Calculations on trigonal Cs2Cl [P-3m1] with vdW-DF3-opt2 yield a volume per atom of 60.8 Å3/atom.

Calculations on PdPtH [P-6m2] with r2SCAN+rVV10 yield a total magnetic moment per atom of 0.00 μB per atom.

Calculations on tetragonal LaY2Ga [P4/mmm] with r²SCAN yield a bulk modulus B of 45 GPa.

Calculations on HgCl2 [P42/mnm] with HSE06+D3 yield a highest zone-centre vibrational wavenumber from HSE06, excluding the LO shift of 361 cm-1, a HSE06 intensity of the strongest IR band as a share of the total IR intensity of 64 %, a maximum IR mode intensity calculated with HSE06 of 164 km/mol per formula unit, a HSE06 total integrated infrared absorption intensity per unit volume of 3.08 km/mol per Å³ and a HSE06 frequency of the most intense IR mode of 361 cm-1.

With r2SCAN+rVV10, we obtain for orthorhombic PN2H [P212121] a density of 2.63 g cm⁻³, a formation energy ΔEcp relative to the most competing phases of -61 meV per atom and an E_coh of 4.39 eV atom⁻¹.

Calculations on cubic BaBiO3 [Pm-3m] with r2SCAN+rVV10, from the Fermi surface yield an average unscreened plasma frequency of 4.09 eV.

With r²SCAN, we obtain for the hexagonal TaBeSi(10-11) surface [P63/mmc] a surface formation energy of 1.65 J/m².

With G₀W₀@r2SCAN, we obtain for orthorhombic CaNbO3 [Pnma] a band narrowing at EF from r2SCAN to G0W0 of 8 %, an occupied band width W_occ (G0W0 starting from r²SCAN) of 0.95 eV and a Fermi-level renormalisation factor Z from single-shot GW on r²SCAN of 0.60.

With r²SCAN, we obtain for monoclinic Ni3PdSi4 [P21/m] a volume per atom of 12.7 Å3/atom.

With AMSET without the carriers' screening of phonons (r2SCAN's bands fitted to HSE06's, with spin-orbit coupling), we obtain for tetragonal LiTlTe2 [I-42d] (temperature: 600, bands: hse06, carriers: holes, doping: 19) a hole mobility at 600 K (AMSET) of 15 cm²/(V s), a μh (AMSET, 600 K, second-best axis) of 15 cm²/(V s), a Fröhlich scattering fraction for holes in the impurity-free crystal at 600 K of 95 %, a polar optical phonon scattering rate of holes in the pure crystal at 600 K of 167.5 per ps, a μh (p = 10¹⁹ cm⁻³, 600 K, AMSET) of 14 cm²/(V s) and an AMSET-predicted p-type electrical conductivity at a carrier density of 10¹⁹ cm⁻³ and T = 600 K of 23 S/cm.

With r²SCAN, we obtain for tetragonal MgAuGa [P4/nmm] a hyperbolic bandwidth of 0.00 eV, a CIE 1976 a,b chroma of 9, a CIELAB lightness of 81, a color coordinate a* of 7, a colour coordinate b* of -5 and a minimum plasma frequency over polarization directions of 6.06 eV.

Calculations on half-Heusler ScNiSb (carriers: holes) with a model fitted to full electron-phonon transport (PBEsol, on bands fitted to HSE06's, with spin-orbit coupling) yield a maximum p-type power factor (direction-averaged, from a model fitted to full matrix elements) of 42 μW/(cm K²).

Calculations on cubic Cu3WO6 [Pa-3] (temperature: 300) with Boltzmann equation in r2SCAN+U (remark: without scattering by spins) yield an orientation-averaged phonon thermal conductivity at T = 300 K from r²SCAN+U Boltzmann transport calculations of 1.58 W/(m K), a r2SCAN+U BTE phonon thermal conductivity κph in the direction of poorest heat conduction at 300 K of 1.58 W/(m K) and a lattice thermal conductivity anisotropy κ_max/κ_min at 300 K (r2SCAN+U, BTE) of 1.00.

With r2SCAN+rVV10, we obtain for rhombohedral RhIrSe3 [R-3] a rigidity modulus of 70 GPa and a Young's modulus of 181 GPa.

With r²SCAN, we obtain for the rhombohedral HfMnNi4Ga2(01-18) surface [R-3m] a WF of 4.38 eV.

Calculations on tetragonal AgCuZnGaS4 [I-4] with r2SCAN+rVV10, for the best-conducting or the mean polarisation yield an energy of the lowest-lying plasmon mode for the most conducting or the mean polarization of 1.48 eV.

Calculations on rhombohedral MgHf2N2S2 [R-3m] with rev-vdW-DF2 yield a volume per atom of 15.1 Å3/atom.

With Boltzmann equation in r2SCAN+rVV10, we obtain for monoclinic K2InGaSn4 [P21] a fraction of the phonon thermal conductivity carried by interband tunneling at 300 K (r2SCAN BTE) of 10.90 %, a max/min LTC anisotropy at 300 K (DFT-r2SCAN + BTE) of 1.07, a lattice contribution to the thermal conductivity along the least conducting axis at 300 K, calculated by solving the BTE with the r²SCAN functional of 1.37 W/(m K), an average phonon linewidth-to-frequency ratio at 300 K from the Boltzmann transport equation with r2SCAN of 2.43 % and a directionally averaged lattice thermal conductivity κL at 300 K from the r2SCAN phonon BTE of 1.41 W/(m K).

Calculations on Sc3O4F [Cmcm] with DD-r2SCANH yield a DD-r2SCANH minimum direct gap minus fundamental gap of 0.00 eV.

Calculations on tetragonal GaTaMoO6 [P42nm] with r²SCAN yield a total magnetic moment per atom of 0.00 μB per atom.

Calculations on orthorhombic Pd2Se2S [Pmmn] with r2SCAN+rVV10 yield an enthalpy of formation of -0.31 eV atom⁻¹.

Calculations on Se8S [C2] (temperature: 300) with r2SCAN+rVV10 yield a c-axis κ_lat at 300 K from first-principles Boltzmann transport (r²SCAN) of 3.42 W/(m K).

Calculations on monoclinic Hg2SnS2Br2 [P21/c] with r2SCAN+rVV10 with independent particles and HSE06's gap, at long wavelengths yield a Δn(ω→0) in the IPA of 0.071 and a long-wavelength refractive index (IPA) of 2.48.

Calculations on the cubic Sc4Ru3Al(100) surface [Im-3m] with r²SCAN yield a surface formation energy of 1.73 J/m².